Computed values

compound  case  theory  remark  result
nitrogen vacancy with an added fluorine atom near the interface of Al₂SiO₅ deposited on GaN(0001)  1.5 Å into the GaN from interface 1, the Ga face, (0001), of GaN against Al2SiO5  HSE06 hybrid DFT  one site in one model; a metastable level; this method missed its lab check  E(+2/+1) − E_V, with E_V of GaN 2.75 eV
N vacancy near the SiO₂/GaN interface, polar faces of GaN  5.9 Å into the GaN from interface 2, the N face, (000-1), of GaN against SiO2, at a site bonded to 4 Ga  HISS  one site in one model; not converged with the cell's size; the same calculation in HSE06 missed its lab check  E(+3/+1) − E_V, with E_V of GaN 0.88 eV
F at the N site near the Si₃N₄-on-GaN polar-face interfaces  3.2 Å into the GaN from interface 1, the Ga face, (0001), of GaN against Si3N4  r2SCAN meta-GGA  one site in one model; the same calculation in HSE06 missed its lab check  E(+2/0) − E_V, with E_V of GaN 1.94 eV